Mg2CdZnO4 [P-4m2] by HSE06 => conduction-band effective mass 0.32 mₑ
NbW3Ti2C3 [P3m1], on the lattice of NbW3Mo2C3 by HSE06 => density of states N(E) averaged over approximately EF ± 0.2 eV 0.302 states/eV per atom
V3WRu2 [P4/mmm] by PBEsol => elastic constant C33 447.7 GPa, elastic constant C44 104.1 GPa, unscreened plasma energy averaged over polarisation directions 3.902 eV, unscreened plasma energy in the basal plane 4.089 eV, c-axis unscreened plasma energy 3.500 eV, direction-averaged ρλ 10.97 10⁻¹⁶ Ω m²
ZnSnSb2 [I-42d], +1.2% biaxial strain in the (001) plane by AM05 => mean atomic volume 31.7 Å3/atom
Nb5WC3 [P3m1] by PBEsol (remark: doubtful) => density of states N(E) averaged over approximately EF ± 0.2 eV 0.407 states/eV per atom
PtNiCuAl3 [P3m1], +2.4% uniaxial strain along [1-100], other dimensions held by r2SCAN => electron-phonon coupling strength λ 0.349, electron mean free path at room temperature 15.12 nm
Al6P4AsSb [P3m1] by HSE06 => computed min. direct gap 1.069 eV, orientationally averaged effective hole mass (harmonic average) 0.285 mₑ
Ca2BiSbO6 [R-3], on the lattice of Ba2BiSbO6 by DD-RSH-CAM => computed min. direct gap 4.726 eV
CdThBr6 [C2/m] by rVV10 (remark: without LO-TO splitting) => top zone-centre optical mode 185 cm-1
Cu3AsSe4 [P-43m], at 1.5 GPa by HSE06 => mean atomic volume 21.1 Å3/atom
Ni4Sn5Ge3 [P-43m], +0.8% uniaxial strain along [001] by HISS => energy relative to the unstrained structure 0.511 meV/atom, longitudinal stress in uniaxial tension (+) or compression (−) 1.137 GPa
ordered Ge0.75Si0.25 [Pmma] by r2SCAN => length of lattice vector a 3.970 angstrom, b-axis lattice constant 3.970 angstrom, c 11.19 angstrom, mass per unit volume 4.633 g/cm³, average nearest-neighbor distance 2.418 angstrom
Cs2WO2S2 [C2/c] by LDA => computed Eg 2.66 eV
AlB3N4 [P-4m2], +3.6% biaxial strain in the (001) plane, other dimensions held by SG4 => computed Eg 3.03 eV
CsScTe2 [R3m] by PBEsol => Debye temperature (elastic) 189.6 K
CuGaSTe [I2_12_12_1] by HSE06 => computed min. direct gap 1.392 eV, orientationally averaged effective hole mass (harmonic average) 0.277 mₑ